DFT results

[r2SCAN+rVV10] Bi2PtO6 (No. 14): formation enthalpy = -0.98 eV per atom
[r2SCAN] ZrCrAs (No. 62): formation enthalpy = -0.80 eV per atom
[r2SCAN] Co2AlSi2 (No. 156): magnetization M = 0.00 μB per atom
[r2SCAN] Zr3Ti2Mn3 (No. 160): largest atomic magnetic moment = 3.25 μ_B, μ_0M = 0.14 T, Fermi-level spin polarization magnitude = 48 %
[r2SCAN+rVV10] nevskite (BiSe) (P-3m1): magnetization M = 0.00 μB per atom
[PBEsol] Ta2CoB2(2 0 1) surface (No. 127): surface energy γ = 3.11 J/m²
[r2SCAN] InVF6 (No. 148) (remark: the magnetic order is undecided): magnetization M = 0.25 μB per atom
[r2SCAN] Co2Ni (No. 71): formation enthalpy = 0.02 eV per atom